Computed values

- Ga3AlN3As (Pm), -1.2% biaxial strain in the (001) plane: SevenNet-0 (machine-learned potential) (remark: doubtful: it relaxed to a cell whose proportions differ from the given one's by over 8%; without LO-TO splitting) top zone-centre optical mode 555 cm-1
- ordered SnS₁.₅Te₀.₅ (P3m1): rev-vdW-DF2 volume per atom 25.6 Å^3/atom
- In4CN2O (I-42m): DFT-PBEsol heat of formation -0.10 eV atom⁻¹
- GaAl₂N₂As (P2₁): SCAN (remark: doubtful: it includes the strain energy of another functional's geometry) heat of formation -0.86 eV atom⁻¹
- ordered Mg₀.₂Cd₀.₄Hg₀.₄Te (R3m): DFT-r2SCAN lowest zone-center optical phonon frequency (negative if imaginary) 16.57 cm-1
- W₂Ru (P4/mmm), lattice fixed to that of Ta₂Ru: PBEsol+DMFT largest persistent d-electron local moment in the paramagnet 0.284 μ_B, maximum equal-time d-shell moment 1.576 μ_B, ratio of the quasiparticle effective mass to the band mass 1.169
- ordered Al₀.₇₅In₀.₂₅OCl (Fmm2): rVV10 volume per atom 16.4 Å^3/atom
- NbVCN (P6̄m2): PET-OMat-S (machine-learned potential) (remark: without LO-TO splitting) top zone-centre optical mode 624 cm-1
- ThTlInF6 (P-6): DD-r2SCANH theoretical band gap Eg 4.45 eV
- ordered Cd₀.₆Zn₀.₄Se₀.₄Te₀.₆ (R3m): Stillinger-Weber (force field) (remark: without LO-TO splitting) top zone-centre optical mode 293 cm-1
- NbAgCo4 (F-43m): DFT-r2SCAN (remark: doubtful) heat of formation 0.05 eV atom⁻¹
- ordered LiInSe₀.₅S₁.₅ (C2): DFT-PBEsol electron effective mass m* 0.26 m0
- Al₂C₃ (C2/m): DFT-PBEsol (remark: doubtful: it relaxed to a cell whose proportions differ from the given one's by over 8%) density of states within about 0.2 eV of the Fermi energy 0.216 states/eV per atom, GH 110.4 GPa, E_VRH 271.7 GPa, polycrystalline Poisson's ratio ν (Hill average) 0.231, longitudinal wave speed cL in a polycrystal 9.827 km/s, isotropic aggregate VS 5.813 km/s
- NaGaSTe (Cc): DFT-r2SCAN volume per atom 27.7 Å^3/atom
- Cd3Mg2Se5 (R3m), +2.4% shear strain between [1-100] and [11-20]: DFT-PBEsol strain energy 0.871 meV atom⁻¹, shear stress 0.425 GPa
- ordered Sn₀.₅Ge₀.₄Si₀.₁ (I4̄): DFT-r2SCAN density of states within about 0.4 eV of the Fermi energy 0.029 states/eV per atom, maximum zone-centre vibrational frequency of the computational cell 329.2 cm-1, energy relative to the composition-weighted average of Ge₉Si and Sn₉Si in their I4̄ forms 32.20 meV atom⁻¹
- TaMo₃ (Immm): OFR2 density of states within about 0.4 eV of the Fermi energy 0.501 states/eV per atom
- NiSe₆Br₂ (P1̄): SG4 hole eff. mass (directional harmonic avg.) 1.405 m0
- TiNiSi (P63mc): PBEsol+DMFT largest persistent d-electron local moment in the paramagnet 0.061 μ_B, maximum equal-time d-shell moment 1.616 μ_B, ratio of the quasiparticle effective mass to the band mass 1.201
- K₃Ga₃SeS₂Te₃ (P1): DFT (LDA) density of states within about 0.4 eV of the Fermi energy 0.136 states/eV per atom
- LiLaNBr (R3m): DFT-r2SCAN electron effective mass m* 0.45 m0
- Ga4Se3S5 (P1): DFT-r2SCAN electron effective mass m* 0.31 m0
- ScSi₂NbO₈ (I4̄m2): PET-OMat-S (machine-learned potential) lowest zone-center optical phonon frequency (negative if imaginary) 141.2 cm-1, isotropic average of the lattice thermal conductivity tensor at 300 K 13.31 W/m·K, κL perpendicular to c at 300 K 12.30 W/m·K, phonon thermal conductivity along the c-axis at 300 K 15.33 W/m·K, average lattice thermal conductivity of the isotopically pure crystal at 300 K 13.35 W/m·K
- Cd₆PbTe₇ (R3m): DFT-r2SCAN heat of formation -0.52 eV atom⁻¹